Simulation summary

| Formula | Symmetry | Method | Result |
|---|---|---|---|
| Hf2 Nb1 Se6 | C2/m | r²SCAN+rVV10 | resistivity–mean free path product along the worst axis 262 ×10⁻¹⁶ Ω m² |
| Au4 Cu3 Ti1 | Pmma | r²SCAN | resistivity–mean free path product along the worst axis 23.9 ×10⁻¹⁶ Ω m² |
| Cu4 La1 Pt1 | P$\bar{6}$m2 | r²SCAN | resistivity–mean free path product along the worst axis 20.6 ×10⁻¹⁶ Ω m² |
| Bi1 Ta1 Ti6 | Amm2 | r²SCAN | resistivity–mean free path product along the worst axis 52.0 ×10⁻¹⁶ Ω m² |
| Cu3 Sb4 Sr2 Zn1 | P$\bar{4}$m2 | r²SCAN | resistivity–mean free path product along the worst axis 535 ×10⁻¹⁶ Ω m² |
| C2 Ti2 V1 | C2/m | r²SCAN | resistivity–mean free path product along the worst axis 33.3 ×10⁻¹⁶ Ω m² |
| Al4 Cu7 Ga1 | P$\bar{1}$ | r²SCAN | resistivity–mean free path product along the worst axis 14.6 ×10⁻¹⁶ Ω m² |
| Ag1 Au4 Ba2 In3 | P$\bar{4}$m2 | r²SCAN | resistivity–mean free path product along the worst axis 28.1 ×10⁻¹⁶ Ω m² |
| Cu2 La8 Pd1 | C2/m | r²SCAN | resistivity–mean free path product along the worst axis 38.9 ×10⁻¹⁶ Ω m² |
| CoNiSb4 | P2/m | r²SCAN | resistivity–mean free path product along the worst axis 40.3 ×10⁻¹⁶ Ω m² |
| La4RhPt3 | Pmm2 | r²SCAN | resistivity–mean free path product along the worst axis 21.9 ×10⁻¹⁶ Ω m² |
| Ag2 In7 Sr3 | R$\bar{3}$m | r²SCAN | resistivity–mean free path product along the worst axis 23.3 ×10⁻¹⁶ Ω m² |
| B2 Mn1 Ta1 | Pnma | r²SCAN | resistivity–mean free path product along the worst axis 33.1 ×10⁻¹⁶ Ω m² |
| CrFe3B2 | Fmm2 | r²SCAN | resistivity–mean free path product along the worst axis 17.6 ×10⁻¹⁶ Ω m²; transport spin polarization -20 % |
| Al7 Au4 Mg3 | C2/m | r²SCAN | resistivity–mean free path product along the worst axis 19.4 ×10⁻¹⁶ Ω m² |
| Ga10 La2 Ni1 | I4/mmm | r²SCAN | resistivity–mean free path product along the worst axis 62.9 ×10⁻¹⁶ Ω m² |
| H2 Pa1 Te1 | Pmmn | r²SCAN | resistivity–mean free path product along the worst axis 766 ×10⁻¹⁶ Ω m²; transport spin polarization 100 % |
| C4 Mn17 Si2 | P2$_{1}$/m | r²SCAN | resistivity–mean free path product along the worst axis 86.2 ×10⁻¹⁶ Ω m² |
| Ag5 Ba5 Zn2 | C2/m | r²SCAN | resistivity–mean free path product along the worst axis 29.4 ×10⁻¹⁶ Ω m² |
| Cu1 Y2 Zn2 | Immm | r²SCAN | resistivity–mean free path product along the worst axis 20.8 ×10⁻¹⁶ Ω m² |
| Y2PtCu3 | Pmm2 | r²SCAN | resistivity–mean free path product along the worst axis 16.4 ×10⁻¹⁶ Ω m² |
| Ag1 F5 Mn1 | P$\bar{1}$ | r²SCAN+U | resistivity–mean free path product along the worst axis 209 ×10⁻¹⁶ Ω m²; transport spin polarization 100 % |
| Sn1 Y2 Zn5 | Cmcm | r²SCAN | resistivity–mean free path product along the worst axis 63.0 ×10⁻¹⁶ Ω m² |
| Al8 Ge1 Ir2 | C2/m | r²SCAN | resistivity–mean free path product along the worst axis 23.0 ×10⁻¹⁶ Ω m² |
| Co1 Ti1 V1 | Cmcm | r²SCAN | resistivity–mean free path product along the worst axis 21.8 ×10⁻¹⁶ Ω m²; transport spin polarization -6 % |
| Al2 Pd2 Rh1 | Cmmm | r²SCAN | resistivity–mean free path product along the worst axis 22.2 ×10⁻¹⁶ Ω m² |
| Fe3 Pt5 | Ibam | r²SCAN | resistivity–mean free path product along the worst axis 18.8 ×10⁻¹⁶ Ω m²; transport spin polarization 62 % |
| Al1 Cu4 Ge3 La2 | P$\bar{4}$m2 | r²SCAN | resistivity–mean free path product along the worst axis 26.1 ×10⁻¹⁶ Ω m² |
| Al3 Ir1 Sc2 | P6$_{3}$/mmc | r²SCAN | resistivity–mean free path product along the worst axis 60.6 ×10⁻¹⁶ Ω m²; transport spin polarization 3 % |
| Cu1 Ge2 Sr2 | C2/m | r²SCAN | resistivity–mean free path product along the worst axis 57.5 ×10⁻¹⁶ Ω m² |
| Hg3 K6 O1 Rb2 | C2/m | r²SCAN | resistivity–mean free path product along the worst axis 59.3 ×10⁻¹⁶ Ω m² |
| Sr6P2NS | P21/c | r²SCAN+rVV10 | resistivity–mean free path product along the worst axis 299 ×10⁻¹⁶ Ω m²; transport spin polarization 34 % |